Simulation summary

| Crystal | Symmetry | Method | Film extinction coefficient at 248 nm | Refractive index n of the film at 248 nm |
|---|---|---|---|---|
| Bi4O4SeCl2 | I4/mmm | r²SCAN with the gap of HSE06, with independent particles | 1.76 | 3.15 |
| Au3Si4P4H | R3m | r²SCAN with the gap of HSE06, with independent particles | 2.50 | 3.32 |
| Hf2Zr2AsN4Br2 | R-3m | r²SCAN+D4, with independent particles | 1.66 | 2.87 |
| AgBi8Cu7O8Se2S6 | C2 | r²SCAN+rVV10 with the gap of HSE06, with independent particles | 1.59 | 2.78 |
| orthorhombic cadmium titanium oxide | Pnma | r²SCAN with the gap of HSE06, with independent particles | 1.18 | 3.20 |
| AlB2-type vanadium diboride | P6/mmm | r²SCAN+rVV10, with independent particles | 1.88 | 2.08 |
| β-vanadia | - | r²SCAN+U with the gap of HSE06, with independent particles | 1.40 | 2.88 |
| CaCuO2 | Cmmm | r²SCAN+U with the gap of HSE06, with independent particles | 0.68 | 2.24 |
| cadmium niobate | Fd-3m | r²SCAN with the gap of HSE06, with independent particles | 1.17 | 3.72 |
| AlTiN2 | R-3m | r²SCAN, with independent particles | 0.62 | 2.78 |
| Y6C2O2N | C2/m | r²SCAN, with independent particles | 0.98 | 2.27 |
| Zr5Ta2Nb5O5N15 | Cm | r²SCAN with the gap of HSE06, with independent particles | 1.60 | 2.81 |
| PtSiS | Pca21 | r²SCAN+rVV10 with the gap of HSE06, with independent particles | 2.88 | 2.62 |
| Pt3P3S3Cl | Cc | r²SCAN with the gap of HSE06, with independent particles | 1.82 | 2.74 |
| Li2LuCu2Te4 | C2/m | r²SCAN+D4, with independent particles | 1.84 | 2.65 |
| W2Re4B3 | Ima2 | r²SCAN+rVV10, with independent particles | 2.60 | 2.70 |
| Li2MgSnTe4 | I-4 | r²SCAN+rVV10 with the gap of HSE06, with independent particles | 1.64 | 2.91 |
| Sr2FeCrAsO3 | P4/nmm | r²SCAN with the gap of HSE06, with independent particles | 0.98 | 2.19 |
| Li4Ag2PoTe2 | P-3m1 | r²SCAN+D4 with the gap of HSE06, with independent particles | 1.68 | 3.18 |